{"compound": "LaLuO₃", "space_group": "R3̄, rhombohedral", "method": "MACE-MPA-0 (machine-learned potential)", "formation energy [eV per atom]": -3.68}
{"compound": "MgMo₂Ni₂Rh", "space_group": "I4mm, tetragonal", "method": "DFT (PBEsol)", "formation energy [eV per atom]": -0.11}